Computed values

Task: estimate the r²SCAN + harmonic transition-state theory result for a Si dangling bond (backed by three Si) near the interface of SiO2 on Si(001) (model 3) (0.8 Å into the Si from interface 2, total charge 0, reaction: Si• + H2O → Si-OH + H) (remark: one path at one site in one model; the bonds that change differ from those named; the released atom ends up bonded, not free; an end point may not be fully relaxed; the path dips below its end; the products have a lower arrangement; only H's modes are counted; no tunnelling; not checked against measurements).
Answer: reverse-rate isotope ratio, H over D, at T = 125 °C 2.1 and reverse-rate isotope ratio, H over D, at T = 400 °C 1.7

Task: estimate the r²SCAN + harmonic transition-state theory result for a regular Si-O bond near the interface of HfO2/nitrided SiO2 on Si(001) (1.4 Å into the amorphous SiO2 from interface 2, the first interface of SiO2 with HfO2, total charge 0, reaction: Si-O + H2O → Si-OH + H-O) (remark: one path at one site in one model; only H's modes are counted, with one too many at the saddle; no tunnelling; not checked against measurements).
Answer: reverse-rate isotope ratio, H over D, at T = 125 °C 0.7 and reverse-rate isotope ratio, H over D, at T = 400 °C 0.8